First-principles data

* GaBa3S4Cl in Pnma: r2SCAN+rVV10 elastic stiffness C44 27.7 GPa, elastic stiffness C55 20.6 GPa, elastic stiffness C66 20.2 GPa
* Sn2In2Pt3 in C2/m: r2SCAN meta-GGA elastic stiffness C44 48.7 GPa, elastic stiffness C55 32.0 GPa, elastic stiffness C66 35.0 GPa, elastic stiffness C15 -26.6 GPa, elastic stiffness C25 3.3 GPa, elastic stiffness C35 -19.7 GPa
* La2CaTe4 in P2/m: r2SCAN+rVV10 elastic stiffness C46 4.5 GPa
* In4HfMg2 in Cmmm: r2SCAN meta-GGA elastic stiffness C44 35.2 GPa, elastic stiffness C55 35.3 GPa, elastic stiffness C66 39.3 GPa
* C6H16Br4Cu2N2 in P21/c: r2SCAN+rVV10 elastic stiffness C11 30.8 GPa, elastic stiffness C12 17.2 GPa, elastic stiffness C13 13.5 GPa, elastic stiffness C22 38.0 GPa, elastic stiffness C23 11.8 GPa, elastic stiffness C33 37.2 GPa
* AuMg2Ba in Cmcm: r2SCAN meta-GGA elastic stiffness C11 57.2 GPa, elastic stiffness C12 23.4 GPa, elastic stiffness C13 31.9 GPa, elastic stiffness C22 36.8 GPa, elastic stiffness C23 17.4 GPa, elastic stiffness C33 62.1 GPa
* LaPtZnGe2 in P4/nmm: r2SCAN meta-GGA elastic stiffness C11 162 GPa, elastic stiffness C12 64.3 GPa, elastic stiffness C13 79.0 GPa, elastic stiffness C33 149 GPa, elastic stiffness C44 51.6 GPa, elastic stiffness C66 41.2 GPa
* Ag3BiS3 in R3c: r2SCAN meta-GGA elastic stiffness C11 52.4 GPa, elastic stiffness C12 30.1 GPa, elastic stiffness C13 26.7 GPa, elastic stiffness C33 32.1 GPa, elastic stiffness C44 11.5 GPa, elastic stiffness C14 0.4 GPa
* ScMg2CBi in P4/mmm: r2SCAN meta-GGA elastic stiffness C11 156 GPa, elastic stiffness C12 47.7 GPa, elastic stiffness C13 41.2 GPa, elastic stiffness C33 184 GPa, elastic stiffness C44 73.8 GPa, elastic stiffness C66 74.4 GPa
* brannerite-type V2ZnO6: r2SCAN meta-GGA elastic stiffness C46 -9.4 GPa
* BaPdCu2Ga4 in R-3m: r2SCAN meta-GGA elastic stiffness C11 135 GPa, elastic stiffness C12 57.2 GPa, elastic stiffness C13 40.1 GPa, elastic stiffness C33 117 GPa, elastic stiffness C44 36.0 GPa, elastic stiffness C14 -22.0 GPa
* K8Cr4UO18(NO3)2 in P-1: r2SCAN meta-GGA elastic stiffness C44 17.6 GPa, elastic stiffness C55 11.5 GPa, elastic stiffness C66 8.9 GPa, elastic stiffness C14 -0.7 GPa, elastic stiffness C15 -5.6 GPa, elastic stiffness C16 -1.4 GPa
* NiNa2O2 in Cmc21: r2SCAN+U elastic stiffness C44 53.9 GPa, elastic stiffness C55 6.4 GPa, elastic stiffness C66 37.1 GPa
* Y3Ag4Sn2Si2 in Immm: r2SCAN meta-GGA elastic stiffness C11 157 GPa, elastic stiffness C12 61.5 GPa, elastic stiffness C13 56.1 GPa, elastic stiffness C22 145 GPa, elastic stiffness C23 63.4 GPa, elastic stiffness C33 155 GPa
* Nb2Te9 in P-1: r2SCAN+rVV10 elastic stiffness C44 14.7 GPa, elastic stiffness C55 9.6 GPa, elastic stiffness C66 11.0 GPa, elastic stiffness C14 2.9 GPa, elastic stiffness C15 8.8 GPa, elastic stiffness C16 6.5 GPa
* ZrZnBa2Se5 in Cmc21: r2SCAN+rVV10 elastic stiffness C44 18.0 GPa, elastic stiffness C55 35.0 GPa, elastic stiffness C66 30.3 GPa
* Ti5Se8 in C2/m: r2SCAN meta-GGA elastic stiffness C11 105 GPa, elastic stiffness C12 35.8 GPa, elastic stiffness C13 33.7 GPa, elastic stiffness C22 116 GPa, elastic stiffness C23 26.9 GPa, elastic stiffness C33 127 GPa
* TiNbGa6 in P4/mmm: r2SCAN meta-GGA elastic stiffness C11 243 GPa, elastic stiffness C12 98.3 GPa, elastic stiffness C13 50.7 GPa, elastic stiffness C33 244 GPa, elastic stiffness C44 88.9 GPa, elastic stiffness C66 128 GPa
* Al12FeMn in Amm2: r2SCAN meta-GGA elastic stiffness C44 80.0 GPa, elastic stiffness C55 76.2 GPa, elastic stiffness C66 51.0 GPa
* CoSrSi in P4/nmm: r2SCAN+rVV10 elastic stiffness C11 139 GPa, elastic stiffness C12 26.8 GPa, elastic stiffness C13 20.8 GPa, elastic stiffness C33 42.1 GPa, elastic stiffness C44 19.5 GPa, elastic stiffness C66 62.0 GPa
* BiSnPt2Ba in P21/m: r2SCAN+rVV10 elastic stiffness C46 -8.6 GPa
* Pd6Mg5Si in Cmmm: r2SCAN meta-GGA elastic stiffness C11 186 GPa, elastic stiffness C12 47.6 GPa, elastic stiffness C13 100 GPa, elastic stiffness C22 176 GPa, elastic stiffness C23 106 GPa, elastic stiffness C33 122 GPa
* MoCr5 in Cmmm: r2SCAN meta-GGA elastic stiffness C44 98.4 GPa, elastic stiffness C55 101 GPa, elastic stiffness C66 153 GPa
* Mg8In2Ga in C2/m: r2SCAN meta-GGA elastic stiffness C46 -0.4 GPa